## Co2Ir (Cm)
r2SCAN results
elongation of the equilibrium shape: 1
flatness of the equilibrium shape: 1.03
mean surface energy of the equilibrium shape: 2.391 J/m²
formation energy of a 5 nm particle: 0.254 eV per atom
sphericity of the equilibrium shape: 0.94